| Compound | Space group | Case | Functional | Remark | Result |
|---|---|---|---|---|---|
| Rh₂Zn(001) surface | I4/mmm | film thickness 5.5 Å | GGA-PBEsol | - | density of states within about 0.2 eV of the Fermi level 2.365 states/eV per atom |
| Bi₂Se₃O₁₀ | C2/c | arsenic-for-oxygen substitution (As_O) (site 4 of 5), 1/20 substitution | DFT-LDA | - | net spin moment of the cell 1 μB; largest spin moment on one atom 0.356 μB |
| Hf₂Sb(001) surface | I4/mmm | film thickness 9.4 Å | r²SCAN | - | surface energy 2.51 J/m2 |
| YAlCO | R3̄m | nitrogen-for-carbon substitution (N_C), 1/8 substitution | HSE | doubtful: it includes the strain energy of another functional's geometry | substitution energy -1.65 eV |
| CsRbHOCl(010) surface | Cm | film thickness 8.6 Å | HSEsol | - | electron affinity 0.77 eV |
| Ti₆Rh₇Al₁₆ | Fm3̄m | gold-for-rhodium substitution (Au_Rh) (site 1 of 2), 1/7 substitution | HSE | - | substitution energy 1.27 eV |
| Sr₃YZn₄ | P4/mmm | - | GGA-PBEsol | - | elastic constant C33 61.40 GPa; elastic constant C44 26.73 GPa; Poisson's ratio (Hill average) 0.226; longitudinal speed of sound in a polycrystal 3.723 km/s; transverse speed of sound in a polycrystal 2.216 km/s; elastic Debye temperature 246.1 K |
| MgZrPtPd | F-43m | In substituting for Mg, 1 in 8 | HSE | - | density of states within about 0.4 eV of the Fermi level 0.482 states/eV per atom |